{"formula": "TaNbO4", "sg": "I41/a", "xc": "DFT-r2SCAN", "density [g/cm³]": 7.95, "energy above competing phases [meV/atom]": 59, "cohesive energy [eV/atom]": 7.11}
{"formula": "CdTi2O5", "sg": "Cmcm", "case": "(001) surface", "xc": "DFT-r2SCAN", "surface energy [J/m²]": 0.72}
{"formula": "Rb₂W₃O₁₂Te", "sg": "P31c, no. 159", "xc": "TASK", "calculated excess of the least direct gap over the band gap in TASK [eV]": 0.00}
{"formula": "delafossite copper(I) ferrite", "sg": "R3̄m, no. 166", "case": "temperature: 300, mass of: Cu, mass: 12.0", "xc": "Boltzmann equation in r²SCAN+U, with Cu's mass set to 12", "remark": "without scattering by spins", "mean lattice thermal conductivity at 300 K by the Boltzmann equation in r2SCAN+U, with one element's mass changed [W/(m K)]": 22.94, "lattice thermal conductivity in its best direction at 300 K by the Boltzmann equation in r2SCAN+U, with one element's mass changed [W/(m K)]": 24.42, "lattice thermal conductivity in its worst direction at 300 K by the Boltzmann equation in r2SCAN+U, with one element's mass changed [W/(m K)]": 22.19, "ratio of the best direction's lattice thermal conductivity to the worst's at 300 K by the Boltzmann equation in r2SCAN+U, with one element's mass changed": 1.10, "mean lattice thermal conductivity with one isotope of each element at 300 K by the Boltzmann equation in r2SCAN+U, with one element's mass changed [W/(m K)]": 23.04, "lattice thermal conductivity along a at 300 K by the Boltzmann equation in r2SCAN+U, with one element's mass changed [W/(m K)]": 22.19}
{"formula": "K₃TbP₂O₈", "sg": "P2₁/m, no. 11", "case": "(100) facet", "xc": "DFT-r2SCAN", "remark": "may be polar", "surface energy [J/m²]": 0.88}
{"formula": "Nb8Ru", "sg": "I4/mmm", "xc": "DFT-r2SCAN", "energy of formation [eV per atom]": -0.13}
{"formula": "Nb5Si3B", "sg": "P63/mcm", "case": "(11-22) surface", "xc": "DFT-r2SCAN", "work function [eV]": 4.20}
{"formula": "half-Heusler zirconium nickel stannide", "case": "temperature: 900", "xc": "Boltzmann equation in r²SCAN+rVV10", "mean lattice thermal conductivity at 900 K by the Boltzmann equation in r2SCAN [W/(m K)]": 5.99, "lattice thermal conductivity in its worst direction at 900 K by the Boltzmann equation in r2SCAN [W/(m K)]": 5.99, "ratio of the best direction's lattice thermal conductivity to the worst's at 900 K by the Boltzmann equation in r2SCAN": 1.00, "mean width of the phonons, as a share of their frequency, at 900 K by the Boltzmann equation in r2SCAN [%]": 1.84, "share of the lattice thermal conductivity that is tunnelling between modes at 900 K by the Boltzmann equation in r2SCAN [%]": 2.65}